r²SCAN run on Zn2SnMgO4 in Pmm2, no. 25 (remark: doubtful) finished: directional harmonic mean hole mass ⟨1/mh*⟩⁻¹ = 1.062 mₑ
HSE06 run on CdSiO3 in P21/c, +2% uniaxial strain along [010], other dimensions held (remark: doubtful) finished: directional harmonic mean hole mass ⟨1/mh*⟩⁻¹ = 3.054 mₑ
r2SCAN+rVV10 run on CSe2 in P42/mnm (remark: doubtful) finished: directional harmonic mean hole mass ⟨1/mh*⟩⁻¹ = 1.026 mₑ
r²SCAN run on TaNiBa4O8 in Cmmm, no. 65 (remark: doubtful) finished: directional harmonic mean hole mass ⟨1/mh*⟩⁻¹ = 0.792 mₑ
HISS run on C16H16N2Te4 in P-1 (remark: doubtful) finished: directional harmonic mean hole mass ⟨1/mh*⟩⁻¹ = 1.622 mₑ
MS-PBEl run on hexagonal WO3 in P6/mmm, no. 191 (remark: doubtful) finished: directional harmonic mean hole mass ⟨1/mh*⟩⁻¹ = 1.846 mₑ
PBEsol run on PtK2Br6 in P4/mnc, no. 128, ε_biax = +0.75% in the (001) plane (remark: doubtful) finished: directional harmonic mean hole mass ⟨1/mh*⟩⁻¹ = 1.105 mₑ
SOGGA run on SnTl2Se3 in P-1, no. 2 finished: directional harmonic mean hole mass ⟨1/mh*⟩⁻¹ = 0.315 mₑ
GAM run on C6H6INO in P21 finished: directional harmonic mean hole mass ⟨1/mh*⟩⁻¹ = 1.829 mₑ
HISS run on C5FeO5 in C2/c, no. 15, ε_biax = -2% in the (001) plane (remark: doubtful) finished: directional harmonic mean hole mass ⟨1/mh*⟩⁻¹ = 6.172 mₑ
PBEsol run on LuY3La2O9 in P3m1, no. 156 finished: directional harmonic mean hole mass ⟨1/mh*⟩⁻¹ = 7.125 mₑ
GFN1-xTB (tight binding) run on Si2CN4 in Aea2, no. 41, ε_biax = -1.5% in the (010) plane (remark: doubtful) finished: directional harmonic mean hole mass ⟨1/mh*⟩⁻¹ = 2.953 mₑ
BEEF-vdW run on ZnCsP in P-6m2, no. 187 finished: directional harmonic mean hole mass ⟨1/mh*⟩⁻¹ = 0.229 mₑ, Hill-averaged shear modulus GH = 22.05 GPa, Young's modulus (Voigt–Reuss–Hill average) = 53.68 GPa, elastic stiffness constant C11 = 84.76 GPa, elastic stiffness constant C12 = 22.26 GPa
TPSS run on Ca3SnHf2O9 in P4/mmm, at 1.5 GPa finished: directional harmonic mean hole mass ⟨1/mh*⟩⁻¹ = 1.333 mₑ
optB86b-vdW run on C18H8B2N4O4 in P-1, no. 2 (remark: doubtful) finished: directional harmonic mean hole mass ⟨1/mh*⟩⁻¹ = 1.128 mₑ
r²SCAN run on Al4GaP2As3 in R3m, no. 160 finished: directional harmonic mean hole mass ⟨1/mh*⟩⁻¹ = 0.267 mₑ
PBEsol run on CdMoSr2O6 in Fm-3m, no. 225 (remark: doubtful) finished: directional harmonic mean hole mass ⟨1/mh*⟩⁻¹ = 0.619 mₑ
LDA run on 1T-HfS2, uniaxial strain ε = +2% along [0001] finished: directional harmonic mean hole mass ⟨1/mh*⟩⁻¹ = 0.339 mₑ
PBEsol run on GaAlN2 in Cm finished: directional harmonic mean hole mass ⟨1/mh*⟩⁻¹ = 0.582 mₑ
PBEsol run on NbK2FrO4 in I-42m, no. 121 finished: directional harmonic mean hole mass ⟨1/mh*⟩⁻¹ = 2.658 mₑ, Hill-averaged shear modulus GH = 10.38 GPa, Young's modulus (Voigt–Reuss–Hill average) = 28.11 GPa, elastic stiffness constant C11 = 67.31 GPa, elastic stiffness constant C12 = 18.48 GPa
PBEsol run on In4GeO4 in Cmc2_1, no. 36 finished: directional harmonic mean hole mass ⟨1/mh*⟩⁻¹ = 2.402 mₑ
r2SCAN+rVV10 run on SnGeTe3 in P2_1/c, no. 14 (remark: doubtful) finished: directional harmonic mean hole mass ⟨1/mh*⟩⁻¹ = 0.570 mₑ
HSE06 run on KCs2HS2O8 in C2/m, no. 12 (remark: doubtful) finished: directional harmonic mean hole mass ⟨1/mh*⟩⁻¹ = 7.829 mₑ
rVV10 run on CH3Br in P2_1/c, no. 14 (remark: doubtful) finished: directional harmonic mean hole mass ⟨1/mh*⟩⁻¹ = 2.976 mₑ
AK13 run on β-SnSe in Cmcm, +3% biaxial strain in the (001) plane finished: directional harmonic mean hole mass ⟨1/mh*⟩⁻¹ = 0.152 mₑ; vs measured: unstrained SnSe (orthorhombic, distorted NaCl, Pnma): hole mass = 0.15 m_e
r²SCAN run on LiK2Rb3As2 in R-3m, no. 166 (remark: doubtful) finished: directional harmonic mean hole mass ⟨1/mh*⟩⁻¹ = 1.721 mₑ
PBEsol run on Al2In4P3As3 in P3m1, no. 156 finished: directional harmonic mean hole mass ⟨1/mh*⟩⁻¹ = 0.147 mₑ, median energy of optical excitations = 3.834 eV
SCAN run on GeGaSbSe in P3m1 finished: directional harmonic mean hole mass ⟨1/mh*⟩⁻¹ = 0.243 mₑ
r²SCAN run on K2NiF4-type Ca2GeO4 in I4/mmm, -0.75% biaxial strain in the (100) plane finished: directional harmonic mean hole mass ⟨1/mh*⟩⁻¹ = 1.272 mₑ, median energy of optical excitations = 9.959 eV, strain energy per atom = 1.625 meV/atom, direction-averaged in-plane stress σip (positive for tension) = -2.626 GPa
r2SCAN+rVV10 run on GeFBr in P2_1/m, no. 11, at the lattice parameters of SnFBr finished: directional harmonic mean hole mass ⟨1/mh*⟩⁻¹ = 1.378 mₑ
LDA run on SrNb2Se6 in P-31m finished: directional harmonic mean hole mass ⟨1/mh*⟩⁻¹ = 0.387 mₑ
PBEsol run on SrCu6F8 in R-3 (remark: doubtful) finished: directional harmonic mean hole mass ⟨1/mh*⟩⁻¹ = 5.411 mₑ